DFT results

crystal & case & method & remark & energy required for removal at the least strongly held site found, any ligands being taken from the surface [eV] \\
\hline
initially bare InP(110), after adsorbing 6.1 HCl per nm² & removal of one surface atom as InCl3(g), 1.47 nm² cell & HSE06//r2SCAN+rVV10 & not checked against measurements; a rebuilt layer, which a real surface needn't reach; an upper bound & 2.71 \\
Cl-exchanged β-Si$_{3}$N$_{4}$(0001) (initially 6.0 OH and 6.0 NH per nm², 6.0 OH per nm² replaced by Cl) & removal of one surface atom as SiCl4(g), in-plane supercell area: 1.50 nm2 & RPBE//r2SCAN+rVV10 & not checked against measurements; an upper bound; the starting surface has a lower form & 5.52 \\
Si(111), H-capped at every top Si atom, with Cl in place of 5.2 H per nm² & removal of one surface atom as SiCl4(g), in-plane supercell area: 1.15 nm2 & r2SCAN+rVV10 & not checked against measurements; an upper bound & 6.58 \\
initially bare Cu(100), after adsorbing 1.0 O per nm² & removal of one surface atom as Cu(g), 1.01 nm² cell & RPBE//r2SCAN+rVV10 & not checked against measurements; an upper bound & 3.43 \\
initially bare Si0.5Ge0.5(100), with buckled dimers (p(2×2)), after adsorbing 13.1 F per nm² & removal of one surface atom as SiF4(g), 1.23 nm² cell & RPBE//r2SCAN+rVV10 & not checked against measurements; a rebuilt layer, which a real surface needn't reach; an upper bound; one random arrangement of the alloy & 0.44 \\
initially bare monoclinic HfO2(-111), after adsorbing 5.3 HBr per nm² & removal of one surface atom as HfBr4(g), 1.31 nm² cell & rev-vdW-DF2//r2SCAN+rVV10 & not checked against measurements; a rebuilt layer, which a real surface needn't reach; an upper bound & 4.80 \\
Al(100) + 9.4 H/nm² (adsorbed on the bare surface) & removal of one surface atom as AlH3(g), in-plane supercell area: 1.27 nm2 & r2SCAN+rVV10 & not checked against measurements; an upper bound & 2.14 \\
HF-exposed hydroxylated m-ZrO$_{2}$($\bar{1}$11) (starting surface 4.5 bridging OH/nm², HF uptake 1.5 per nm²) & removal of one surface atom as H2O(g), in-plane supercell area: 1.33 nm2 & RPBE//r2SCAN+rVV10 & not checked against measurements; a rebuilt layer, which a real surface needn't reach; an upper bound & 0.68 \\
Mo(110) + 14.3 Cl/nm² (adsorbed on the bare surface) & removal of one surface atom as MoCl5(g), in-plane supercell area: 0.84 nm2 & r2SCAN+rVV10 & not checked against measurements; a rebuilt layer, which a real surface needn't reach; an upper bound & 1.34 \\
single-layer MoS$_{2}$ with 11.5 adsorbed F atoms per nm² & removal of one surface atom as MoF6(g), in-plane supercell area: 1.40 nm2 & RPBE//r2SCAN+rVV10 & not checked against measurements; a rebuilt layer, which a real surface needn't reach; an upper bound; its electronic state is in doubt & 1.78 \\
Br-substituted a-InGaZnO$_{4}$ (initially bare, 6.0 O nm⁻² replaced, 2 Br for each) & removal of one surface atom as InBr3(g), in-plane supercell area: 1.16 nm2 & RPBE//r2SCAN+rVV10 & not checked against measurements; a rebuilt layer, which a real surface needn't reach; an upper bound; one patch of a glass that a learned potential made & 1.27 \\
hydroxylated α-Al$_{2}$O$_{3}$(0001) with 15.3 bridging OH/nm², after substitution of 5.1 OH/nm² by Cl & removal of one surface atom as AlCl3(g), in-plane supercell area: 1.37 nm2 & HSE06//r2SCAN+rVV10 & not checked against measurements; a rebuilt layer, which a real surface needn't reach; an upper bound & 2.08 \\
fluorinated (111) surface of MgO bearing 13.1 bridging F per nm², following replacement of 3.3 O per nm² by 2 F apiece & removal of one surface atom as MgF2(g), in-plane supercell area: 0.92 nm2 & rev-vdW-DF2//r2SCAN+rVV10 & not checked against measurements; a rebuilt layer, which a real surface needn't reach; an upper bound & 3.98 \\
HF adsorbed at 2.3 nm⁻² on fluorinated bixbyite In$_{2}$O$_{3}$(111) bearing 3.4 bridge-bonded F per nm² & removal of one surface atom as H2O(g), in-plane supercell area: 1.78 nm2 & rev-vdW-DF2//r2SCAN+rVV10 & not checked against measurements; a rebuilt layer, which a real surface needn't reach; an upper bound & 1.13 \\
initially bare Ge(100), with buckled dimers (p(2×2)), after adsorbing 3.1 Br per nm² & removal of one surface atom as GeBr2(g), 1.28 nm² cell & RPBE//r2SCAN+rVV10 & not checked against measurements; an upper bound & 2.11 \\
hydroxylated anatase TiO$_{2}$(001) (4.7 terminal OH nm⁻²) after exchange of 3.1 OH nm⁻² for F & removal of one surface atom as TiF4(g), in-plane supercell area: 1.28 nm2 & RPBE//r2SCAN+rVV10 & not checked against measurements; a rebuilt layer, which a real surface needn't reach; an upper bound & 4.26 \\
Pt(111) + 15.0 Cl/nm² (adsorbed on the bare surface) & removal of one surface atom as PtCl2(g), in-plane supercell area: 0.80 nm2 & r2SCAN+rVV10 & not checked against measurements; a rebuilt layer, which a real surface needn't reach; an upper bound & 2.74 \\
AlN(0001) with 6.0 × 10¹⁴ HF/cm² adsorbed on an initial termination of 75% Al–NH$_{2}$ and 25% Al–NH$_{3}$ & removal of one surface atom as NH3(g), in-plane supercell area: 1.00 nm2 & r2SCAN+rVV10 & not checked against measurements; an upper bound; the polar slab has an unscreened field & 0.54 \\
Ag(111) + 1.2 I/nm² (adsorbed on the bare surface) & removal of one surface atom as Ag(g), in-plane supercell area: 0.86 nm2 & r2SCAN+rVV10 & not checked against measurements; an upper bound & 3.52 \\
initially bare RuAl(110), after adsorbing 23.9 O per nm² & removal of one surface atom as Ru(g), 1.00 nm² cell & RPBE//r2SCAN+rVV10 & not checked against measurements; a rebuilt layer, which a real surface needn't reach; an upper bound; r2SCAN+rVV10's magnetism here may be an artefact & 6.92 \\
initially bare W(110), after adsorbing 14.2 F per nm² & removal of one surface atom as W(g), 0.85 nm² cell & r2SCAN+rVV10 & not checked against measurements; an upper bound & 8.28 \\
initially clean (10$\bar{1}$0) facet of wurtzite-phase ZnO with HF adsorbed to an areal density of 6.0 × 10¹⁴ cm⁻² & removal of one surface atom as H2O(g), in-plane supercell area: 1.34 nm2 & r2SCAN+rVV10 & not checked against measurements; a rebuilt layer, which a real surface needn't reach; an upper bound & 1.55 \\
diamond (100) surface, initially bare with (2×1) symmetric dimers, with 1.0 × 10¹⁴ O atoms/cm² adsorbed & removal of one surface atom as CO(g), in-plane supercell area: 1.01 nm2 & RPBE//r2SCAN+rVV10 & not checked against measurements; an upper bound; its electronic state is in doubt; r2SCAN+rVV10's magnetism here may be an artefact & 3.35 \\
Br/NiAl(110) with 17.3 Br atoms nm⁻² adsorbed on the originally clean surface & removal of one surface atom as Ni(g), in-plane supercell area: 0.92 nm2 & rev-vdW-DF2//r2SCAN+rVV10 & not checked against measurements; a rebuilt layer, which a real surface needn't reach; an upper bound & 4.11 \\
reconstructed fluorinated (010) surface of β-Ga$_{2}$O$_{3}$, with F in terminal and bridging sites, following adsorption of 5.8 HF per nm² & removal of one surface atom as GaF3(g), in-plane supercell area: 1.37 nm2 & RPBE//r2SCAN+rVV10 & not checked against measurements; a rebuilt layer, which a real surface needn't reach; an upper bound & 1.39 \\
SnO$_{2}$(110) (rutile, initially clean) following 1:2 O-to-Cl exchange of 7.0 O/nm² & removal of one surface atom as SnCl4(g), in-plane supercell area: 1.29 nm2 & rev-vdW-DF2//r2SCAN+rVV10 & not checked against measurements; a rebuilt layer, which a real surface needn't reach; an upper bound; sensitive to the slab's thickness & 0.14 \\